Calculated properties

With r²SCAN+rVV10, we obtain for the reaction O-H* + O-Hf(NEt2)3* → (O)2Hf(NEt2)2* + HNEt2 (later ligand exchange; following O-H* + Hf(NEt2)4 → O-Hf(NEt2)3* + HNEt2; the grafted Hf is bonded to one O of the surface) on amorphous SiO₂ with 4.1 OH/nm² (surface cell area 1.45 nm²) (remark: one patch of a glass that a learned potential made) a q_B(reacting O, TS) of -1.52 e, a q_B(reacting H, TS) of 0.58 e, a q_B(reacting Hf, TS) of 2.50 e and a q_B(reacting N, TS) of -1.27 e.